When a S substitutional on O in monoclinic gallium sesquioxide (charge +2, on the O site with 3 Ga at 1.84 to 1.94 Å, atom: O with 1 S at 1.69 Å and 2 Ga at 1.95 to 2.19 Å, 1.7 Å from the defect) is calculated with r²SCAN, the QTAIM atomic charge of O in the ground state is -1.17 e and the Bader charge difference Δq of O (defective minus pristine crystal) is 0.13 e.

When dissociative electron ionisation of an isolated WO₂Cl₂ molecule into WOCl₂⁺, atomic oxygen and 2 outgoing electrons is calculated with B2GP-PLYP-D3(BJ)//ωB97X-D3(BJ) (remark: not checked against measurements), the thermochemical threshold E_th(0 K) is 15.88 eV.

We ran r2SCAN-D4//ωB97X-D3(BJ) on the gas-phase dissociative ionization e⁻ + AlBr2 → AlBr⁺ + Br + 2 e⁻ (remark: not checked against measurements) and found that its thermochemical threshold E_th(0 K) is 11.52 eV.

We ran r²SCAN on a Zn atom (bonded to 4 O; to 5 O without the defect; 2.20 Å from the defect) at an O vacancy (charge +2; the missing O was bonded to 1 In, 1 Ga and 2 Zn; nearest metals Zn at 2.2 Å, Zn at 2.4 Å, In at 2.4 Å, Ga at 3.0 Å and In at 3.6 Å) in InGaZnO₄ in the amorphous state (remark: such values missed their lab check; a learned potential made the glass; includes a lasting rearrangement of the glass) and found that its ⁶⁷Zn quadrupolar coupling constant C_Q is 27.7 MHz and its EFG asymmetry parameter η is 0.23.

We ran r2SCAN+rVV10 on a free-standing fluorite (Fm-3m) CeO₂(111) slab with 6 cation layers (adsorbate-free) (remark: not checked against measurements) and found that its average cation Bader charge in cation layer 1 from the surface (averaged over both surfaces) is 2.37 e, its average cation Bader charge in cation layer 2 from the surface (averaged over both surfaces) is 2.39 e and its average cation Bader charge in cation layer 3 from the surface (averaged over both surfaces) is 2.39 e.

We ran HSE on a Pd interstitial in m-zirconium(IV) oxide (ground-state configuration along the migration path) (remark: not checked against measurements) and found that its V_rel (q = 0) is 8.8 Å³.

When Cd-doped InP (F-43m, 6.25% of In sites substituted, 1.2×10²¹ cm⁻³) (neutral dopants in a periodic supercell, lattice constants fixed at the undoped r2SCAN+rVV10 values, without SOC) is calculated with LAK on r2SCAN geometries (remark: not checked against measurements), the hole–dopant scattering potential (rms matrix element × cell volume) for states 0.76 Å⁻¹ apart and 0.25 eV from the band edge is 74 eV Å³.

When gaseous Al(acac)2 (name: bis(acetylacetonato)aluminium) is calculated with ωB97M-V//ωB97X-D3(BJ) (remark: not checked against measurements), the vertical ionisation energy (VIE) is 4.82 eV, the first adiabatic ionization energy is 4.47 eV and the vertical electron affinity EA_v is 0.66 eV.

When the pre-reaction complex of the gas-phase reaction SiCl₃(CH₂CH₂CH₃) + Si(OOH)(OSiH₃)₃ → Si(OSiH₃)₃(OOSiCl₂(CH₂CH₂CH₃)) + HCl (singlet; second reactant: a molecular model of a hydroperoxide; surface modeled: silica) is calculated with ωB97X-D3(BJ), the d(Si–Cl) for the bond broken by the reaction is 2.05 Å, the Mayer bond index of the Si-Cl bond that the reaction cleaves is 1.13, the d(H–O) for the bond broken by the reaction is 0.97 Å, the Mayer bond index of the H-O bond that the reaction cleaves is 0.95, the silicon–oxygen distance for the bond that the reaction forms is 3.62 Å and the Mayer bond order (MBO) of the Si–O bond created during the reaction is 0.00.

When the reaction Ge2H6(g) → GeH3* + GeH3* (dissociative adsorption; GeH3 goes to the Si atom and GeH3 to the P atom) at the two atoms of one dimer (bare Si and bare P) on otherwise H-covered Si(001)-2×1 (2.36 nm² cell) is calculated with RPBE//r2SCAN+rVV10 (remark: not checked against measurements), the adsorption energy prior to reaction, negative for binding is 0.37 eV and the energy change on going from the separated reactants to the product is 0.04 eV.

We ran r²SCAN on Y₂CH₂ (P-3m1) (geometry optimized at the r²SCAN level) and found that its Sharvin conductance per unit area through the (0001) plane is 0.0617 ×10¹⁵ S/m², its Sharvin conductance per unit area through the (10-10) plane is 0.0492 ×10¹⁵ S/m², its Sharvin conductance per unit area through the (11-20) plane is 0.0490 ×10¹⁵ S/m² and its Sharvin conductance per unit area through the (10-11) plane is 0.0503 ×10¹⁵ S/m².

When the reaction Si-H + CH3OH → Si-OCH3 + H2 of one molecule with one Si-H bond in hydrogenated amorphous silicon nitride (SiN:H) with 20% H (modelled as Si44N62H26) (at one 1.47 Å bond picked for a low transition state, with the attacked Si bonded to 1 H and 3 N, and the leaving H to 1 Si) is calculated with r2SCAN on r2SCAN+rVV10 geometries (remark: barely checked against measurements; the glass is a bond-switching model; probably about 0.2 eV too low, to judge by coupled cluster on molecules), the ΔE‡ (relative to the separated gas molecule and glass) is 1.39 eV and the E_a (from the molecule's lowest state next to the bond) is 1.95 eV.

We ran PW6B95-D3(BJ)//ωB97X-D3(BJ) on an intermediate of the gas-phase ligand exchange NbCl5 + Al(N(CH3)2)3 → Nb(N(CH3)2)Cl4 + Al(N(CH3)2)2Cl (total spin 0, having both the existing and the new bonds) (remark: not checked against measurements) and found that its enthalpy at 298 K with respect to the infinitely separated reactants is -146.9 kJ mol⁻¹.

When Al at the Mo(110)/TiN(111) coincidence interface with Ti-terminated TiN (interfacial solute density of one atom per 0.98 nm², 14:13 surface cells in coincidence at 0.8°, TiN side strained by 0.2% and -2.7%) is calculated with GGA-PBEsol (remark: the same calculation in r2SCAN missed its lab check; an idealized interface, with no sites tried inside the TiN), the Rice-Wang change in cleavage work per impurity atom (negative when embrittling), impurity left on the Mo side of the cleaved interface is -0.65 eV.

When a surface Zn atom (bonded to 3 O, and to O of the adsorbate; 1.4 Å below the adsorbate-free surface's top heavy atom) beside the adsorbed product of the step OH* + CF3COOH → O2CCF3* + H2O on hydroxylated wurtzite ZnO(0001) (5.6 bridging OH/nm²) (at a coverage of 0.92/nm²) is calculated with HSE06 ΔSCF on r2SCAN+rVV10 geometries (remark: its lab check passed, but had no case like this; the slab has an unscreened polarization field; the slab's own field lowers the top's lines by roughly 0.2 eV against the substrate's; the product may have lower forms), the binding energy offset of the zinc 2p3/2 photoemission peak from the substrate's own peak is 0.22 eV.

We ran transition-state theory on rev-vdW-DF2//r2SCAN+rVV10 on the reaction O-H* + SiMe3(NMe2) → O-SiMe3* + HNMe2 (SiMe3(NMe2) = (dimethylamino)trimethylsilane) on amorphous TiO₂ surface bearing 4.1 OH groups per nm² (cell footprint 1.46 nm², gas pressure set to 10 Pa) (remark: this method missed its lab check on sticking probabilities; one patch of a glass that a learned potential made) and found that its Arrhenius activation energy for reaction from the adsorbed state (250 °C) is 0.31 eV, its decadic logarithm of the rate coefficient in s⁻¹ for reaction out of the adsorbed state at 250 °C is 9.8, its log10 of the rate constant of the reverse reaction in s⁻¹ at 250 °C is 3.6 and its log10 of the reaction probability at 250 °C is -1.1.

We ran ωB97M-V/SMD//B3LYP-D4 on the fifth intermediate in the aqueous cleavage of the Si-O bond of Si(NH2)2(OH)-OSiH3 (a cluster model of silicon oxynitride) by water (helped by H3PO4) (3 further explicit waters, etchant at 1 mol/L, associative path; at this point: adduct) and found that its Si-O WBO (bond to leaving group) is 0.69, its partial charge on the central Si from IAO population analysis is 1.85 e and its intrinsic atomic orbital (IAO) charge of the departing oxygen is -1.02 e.

When the reaction MoCl5 → MoCl4* + Cl* at a full inhibitor layer of methanesulfonic acid (bound by MeSO3H → CH3SO3* + ½ H2; 6.1 per nm²), less one molecule per cell, on clean W(110) surface (cell footprint 1.48 nm², gas pressure set to 10 Pa) is calculated with transition-state theory on optB88-vdW//r2SCAN+rVV10 (remark: not checked against measurements; from a constrained structure, not a true saddle; the inhibitors move aside, over an unknown barrier; the product can fall back, so it assumes a further step that takes 1 s; with estimated vibrations), the base-10 logarithm of the per-site net rate in s⁻¹ at 250 °C, assuming no competing reactions is -10.7, the base-10 logarithm of the per-site net rate in s⁻¹ at 400 °C, assuming no competing reactions is -5.4 and the base-10 logarithm of the per-site net rate in s⁻¹ at 550 °C, assuming no competing reactions is -4.2.

When the etch step (*Ge)(*GeH)(*Si)SiH + HF(g) → (*GeH)(*Si)SiHF + *GeH (HF breaking the Si-Ge back bond) on H-terminated Si₀.₅Ge₀.₅(100)-(2×1) with one H per dimer atom (initial d(Si–H) = 1.49 Å, d(Si–Si) = 2.36 Å, d(Si–Ge) = 2.40 and 2.45 Å at the reacting Si, 2.40 Å bond cleaved, 1.22 nm² supercell) is calculated with HSE06-D3(BJ)//r2SCAN+rVV10 (remark: not checked against measurements; one random arrangement of the alloy), the pre-reaction adsorption energy (negative = favorable) is -0.20 eV and the E_rxn (product minus isolated reactants) is -0.21 eV.

We ran r2SCAN+rVV10 on the reaction C2H5* + H* → C2H6(g) (recombinative desorption) at two bonded surface atoms (Al-C2H5 and N-H) on otherwise clean AlN(10-10) (1.23 nm² cell) (remark: this method missed its lab check on barriers) and found that its activation energy is 1.85 eV and its reverse activation energy from the adsorbed products is 0.75 eV.

When Mo₂Ni₆P₃ (Pmmn) (r²SCAN geometry, a < c < b setting) is calculated with GGA-PBEsol, the Sharvin conductance per unit area through the (111) plane is 0.388 ×10¹⁵ S/m².

When the gas-phase reaction BMe3 + HF → BMe2F + CH4 is calculated with ωB97M(2)//PBE0-D3(BJ) (remark: not checked against measurements; the barrier from the reactants' complex may be much higher), the one-step activation enthalpy at 298 K relative to the separated reactants is 76.5 kJ mol⁻¹.

When HCHO adsorbate on NH₂/NH-terminated β-Si₃N₄(0001) (6.0 NH₂ nm⁻², 6.0 NH nm⁻²) (molecularly adsorbed at 0.67 per nm²) is calculated with r2SCAN+rVV10 (remark: at best metastable, as a reacted form is lower in r2SCAN+rVV10), the adsorbate net charge from Bader analysis is -0.06 e and the adsorption-induced change in vacuum level, ΔE_vac is 0.36 eV.

We ran PBEsol ΔSCF on r2SCAN geometries on an Al atom (bonded to 3 O at 1.76 to 1.81 Å and 1 N at 1.87 Å; bonded to the added N; 3.1 Å into the amorphous Al2O3 from the electrode's outer plane) at interstitial N (1.3 Å outside the electrode's outer plane) in a stack of amorphous Al₂O₃ sandwiched between Mo(110) electrodes with 6.2 additional O atoms/nm² (remark: atoms' shifts narrowly missed their lab check; one small model of the interface; the stack has a lower, rebuilt form; includes a wider rearrangement of the stack; the oxide's binding energies are probably too high) and found that its E_B(Al 2p) relative to E_F, calibrated to one measured peak is 74.34 eV.

When a neutral Mg atom on Ga's site in H-terminated GaN(000-1) (θ(H) = 3/4, in-plane cell area 1.05 nm²) is calculated with r2SCAN+rVV10 (remark: the polar slab has an unscreened field), the Bader charge of the Mg atom (in the second atomic layer) is 1.70 e, the Bader charge of the Mg atom (in the fourth atomic layer) is 1.70 e and the Bader charge of the Mg atom (in the sixth atomic layer) is 1.69 e.

When the surface step NH₃* + F* ⟶ NH₂* + HF* on θ-CuAl₂(001) terminated by Al is calculated with harmonic transition-state theory on rev-vdW-DF2 (remark: this method missed its lab check on barriers), the log10 of the site-normalized forward rate constant in s⁻¹ at unit coverages, 200 °C is -4.5, the log10 of the site-normalized forward rate constant in s⁻¹ at unit coverages, 300 °C is -1.6, the log10 of the site-normalized forward rate constant in s⁻¹ at unit coverages, 400 °C is 0.4 and the log10(k_rev/s⁻¹) at 300 °C, per site at unit coverages is 8.3.

We ran optB88-vdW//rev-vdW-DF2 on the loss of one Si atom from adsorbed SiCH₃ to the Ni(111) surface, leaving CH₃* and Si* (remark: not checked against measurements) and found that its ΔE_rxn (species adsorbed separately) is 0.67 eV.

When an O atom (bonded to 1 In and 3 Zn; 2.91 Å from the defect) at interstitial H (charge +1; as a hydroxyl; nearest metals Ga at 2.5 Å, Zn at 2.5 Å, Zn at 2.5 Å, Zn at 2.6 Å and Zn at 2.9 Å) in a-In–Ga–Zn–O with cation ratio In:Ga:Zn = 1:1:4 is calculated with r²SCAN (remark: such values missed their lab check; a learned potential made the glass), the electric quadrupole coupling constant C_Q of the O-17 nucleus is 1.54 MHz and the EFG asymmetry parameter η is 0.85.

We ran HSE on a P substitutional on O in MgO (magnesium monoxide) (charge 0, spin 1/2, about D3d symmetry, nucleus: Mg with 5 O at 1.95 to 2.18 Å and 1 P at 2.31 Å, 2.31 Å from the atom with the most spin, mean of 6 alike) and found that its C_Q(²⁵Mg) is -11.7 MHz, its EFG asymmetry parameter η is 0.03, its Voronoi spin population of the atom is 0.026 electrons, its local s-channel spin population (PAW-sphere projection) is 0.002 electrons, its atomic p spin population ρ_p (PAW sphere) is 0.003 electrons and its d-orbital spin population in the atom's PAW sphere is 0.002 electrons.

When Al(CH₃)F on Al-terminated γ-TiAl(110) is calculated with rev-vdW-DF2 (remark: this method missed its lab check), the ΔE_f [Al(s), CH₄(g), HF(g), H₂(g) reference] is -2.05 eV.

We ran r2SCAN-D4//ωB97X-D3(BJ) on the product complex (PC) for the ligand exchange ZnCl₂(g) + AlH(CH₃)₂(g) → ZnHCl(g) + Al(CH₃)₂Cl(g) (spin-zero state) (remark: not checked against measurements) and found that its enthalpy at 298 K with respect to the infinitely separated reactants is -178.7 kJ mol⁻¹.

When the reaction Mo(CO)5* + H2 → Mo(CO)4(H2)* + CO on amorphous WO3 with 4.1 OH per nm² (a model of tungsten's native oxide), carrying the product of Mo(CO)6 → Mo(CO)5* + CO (cell footprint 1.46 nm²) is calculated with optB88-vdW//r2SCAN+rVV10 (remark: not checked against measurements; one patch of a glass that a learned potential made; the ligand could probably leave far faster unaided; the precursor's own reaction is doubtful; the reference surface relaxed to a lower form; the saddle may be that of another motion), the apparent barrier (transition state vs. separated reactants) is 1.12 eV.